Compound; Symmetry; Case; Theory; Remark; Result
BiNa3O4; P2/c; -; r2SCAN+rVV10; -; "modulus of rigidity (G) 47 GPa; Young's modulus of elasticity 116 GPa"
CdMg9O20Zn10; Pm; -; G₀W₀@r2SCAN; -; theoretical G0W0 band gap 4.18 eV
Be7C2N2; P-4m2; -; DFT-r2SCAN; -; magnetization M 0.00 μB per atom
As7Cu23GePbS32; Cm; -; DFT-r2SCAN; -; "ρ 4.58 g/cm3; energy above the lowest-energy combination of other phases 66 meV per atom; atomisation energy per atom 3.56 eV atom⁻¹; DOS at the Fermi level 0.28 per eV per atom"
BaSrYAlO5; Ima2; -; PBEsol, at the ground state's structure; -; estimated energy of the trivalent cerium 5d state below the bottom of the conduction band 0.88 eV
AcPS; Pnma; (001) surface; r2SCAN+rVV10; about 1.5 eV less on a face of like energy; "ionisation energy I at the semilocal level 4.82 eV; electron affinity χ from a semilocal functional 4.26 eV"
FeNi2Te; Amm2; -; DFT-r2SCAN; the magnetic order is undecided; "maximum magnetic moment on an individual atom 3.12 μ_B; net magnetization 0.63 T; modulus of the electron spin polarization P(EF) 5 %; lowest energy among non-FM spin configurations, referenced to FM 1 meV per magnetic atom"
In2P3N7; P-421m; (201) surface; DFT-r2SCAN; -; surface energy 1.51 J/m²
BaLa11Sb4Te8; P4/mmm; -; r2SCAN+rVV10; -; "ρ 6.33 g/cm3; energy above the lowest-energy combination of other phases 20 meV per atom; atomisation energy per atom 5.10 eV atom⁻¹; DOS at the Fermi level 0.46 per eV per atom"
Li3S8VZn4; P-4; Cu interstitial defect; DFT-r2SCAN; with one Li atom pushed out of its site; "binding energy of an extra copper atom to the host lattice 0.50 eV; lattice volume expansion due to a single copper interstitial 0.6 Å^3"
VO(AsO4)·2H2O; Pc; -; r2SCAN+D4; -; bulk modulus B0 23 GPa
IrRu3Y2; R-3m; -; DFT-r2SCAN; the magnetic order is undecided; "maximum magnetic moment on an individual atom 0.27 μ_B; net magnetization 0.00 T; modulus of the electron spin polarization P(EF) 0.00 %; lowest energy among non-FM spin configurations, referenced to FM -1 meV per magnetic atom"